Calculated properties

| Formula | Space group | System | Method | Remark | Magnetic-ion PDOS normalized to the total DOS at the poorer DMFT gap edge (0 when the gap is absent or determined by a wide band) [%] |
|---|---|---|---|---|---|
| Zn2V4O9 | No. 2 | double counting: fixed, kelvin: 600 | r²SCAN+DMFT at 600 K with a fixed double counting | - | 0.00 |
| quadruple perovskite NdCu3Fe4O12 | - | double counting: fixed, kelvin: 600 | PBEsol+DMFT at 600 K with a fixed double counting | 4f levels left out | 0.00 |
| Li2TiV2O6 | No. 12 | double counting: following, kelvin: 600 | r²SCAN+DMFT at 600 K | - | 47 |
| MnNbCl6 | No. 163 | u: 6.0, double counting: following, bands: pbesol, kelvin: 600 | PBEsol+DMFT at 600 K with U = 6 eV | - | 74 |
| MnFe3O5 | No. 63 | double counting: fixed, bands: pbesol, kelvin: 600 | PBEsol+DMFT at 600 K with a fixed double counting | - | 0.00 |
| BaCr2O4 | No. 59 | double counting: following, kelvin: 600 | r²SCAN+DMFT at 600 K | - | 80 |
| popovite (Cu5O2(AsO4)2) | - | double counting: following, kelvin: 600 | r²SCAN+DMFT at 600 K | - | 54 |
| copper chromite | No. 141 | double counting: fixed, bands: pbesol, kelvin: 600 | PBEsol+DMFT at 600 K with a fixed double counting | - | 16 |
| Cr3BO6 | No. 62 | double counting: following, kelvin: 600 | r²SCAN+DMFT at 600 K | - | 74 |
| spinel MnTi2O4 | - | double counting: following, kelvin: 600 | r²SCAN+DMFT at 600 K | - | 0.00 |
| spinel nickel germanate | - | double counting: following, kelvin: 600 | r²SCAN+DMFT at 600 K | - | 0.00 |
| nickel arsenate | No. 64 | double counting: following, kelvin: 600 | r²SCAN+DMFT at 600 K | - | 0.00 |